{"compound": "AgTiVO5", "space_group": "P212121", "method": "r²SCAN", "magnetic moment [μB per atom]": 0.00}
{"compound": "MnZr3N5", "space_group": "P2/m", "method": "r2SCAN+rVV10", "magnetic moment [μB per atom]": 0.00}
{"compound": "Ba3RuP3", "space_group": "P1", "method": "r²SCAN", "magnetic moment [μB per atom]": 0.00}
{"compound": "BaNiTiO4", "space_group": "Fmm2", "method": "r2SCAN+U", "magnetic moment [μB per atom]": 0.00}
{"compound": "La2YSe", "space_group": "P4/nmm", "method": "r²SCAN", "magnetic moment [μB per atom]": 0.11}
{"compound": "Co4Ni8Zn3Ga", "space_group": "P4/mmm", "method": "r²SCAN", "magnetic moment [μB per atom]": 0.00}
{"compound": "ThFe2B2", "space_group": "Fddd", "method": "r²SCAN", "remark": "the magnetic order is undecided", "magnetic moment [μB per atom]": 0.00}
{"compound": "Tb3SnB", "space_group": "Pm-3m", "method": "r²SCAN", "remark": "4f moments left out", "magnetic moment [μB per atom]": 0.00}